Computed values

r²SCAN+rVV10//rev-vdW-DF2 predicts that the reaction TiBr* → Ti* + Br* on N/Ti-terminated TiN(100) (remark: this method puts whole depositions too far uphill) has a reaction energy (each species adsorbed separately) of 1.23 eV.